DFT results

## CuMgInTe3 [C222]
r2SCAN+rVV10 results
net spin moment: 0.00 μ_B/atom

## GdAuTe2 [P-421m]
r2SCAN+rVV10 results
calculated bandgap: 0.50 eV

## anti-CdI2-type W2C
DFT-r2SCAN results
B0: 331 GPa

## Pr2HgSi2 (310) surface [P4/mbm]
DFT-r2SCAN results
work function: 3.39 eV